Simulation summary

| Crystal | Space group | Method | Remark | Bulk elastic modulus [GPa] |
|---|---|---|---|---|
| intermetallic Sc₄Pt₃Ga | No. 166 | PET-OMat-S (machine-learned potential) | - | 120 |
| Mg6CoNiAu4 | I4/mmm | SevenNet-l3i5 (machine-learned potential) | - | 84 |
| ordered NaIn₀.₅Ga₀.₅S₂ | No. 82 | r2SCAN meta-GGA | - | 34 |
| Hf₃S₃Se₂Te | No. 146 | rVV10 | - | 35 |
| molybdenum nickel phosphide (MoNiP) | No. 62 | PET-OMat-S (machine-learned potential) | - | 231 |
| intermetallic CuAl₈ | No. 139 | PET-OMAD-S (machine-learned potential) | - | 81 |
| intermetallic Co₂Ni₃Al₃ | No. 38 | SevenNet-0 (machine-learned potential) | doubtful: it relaxed to a cell whose proportions differ from the given one's by over 8% | 159 |
| ordered CsUO₃Br₀.₅Cl₀.₅ | No. 6 | DFT (PBEsol) | - | 24 |
| intermetallic MgYPdAg | No. 216 | DFT (PBEsol) | - | 86 |
| strontium copper manganese telluride (SrCuMnTe₃) | No. 11 | DFT (PBEsol) | - | 37 |
| Ti₄CO₃ | No. 221 | r2SCAN meta-GGA | - | 248 |
| Y₃Sb₂Te | No. 164 | PET-OMat-S (machine-learned potential) | - | 60 |
| Pt6AuCu5 | Immm | EAM (force field) | - | 202 |
| spinel VMg₂O₄ | - | DFT (PBEsol) | - | 163 |
| rubidium mercury indium telluride (RbHg₂InTe₄) | No. 23 | DFT (PBEsol) | - | 15 |
| intermetallic TiTa₄Mo₅ | No. 123 | DFT (PBEsol) | - | 232 |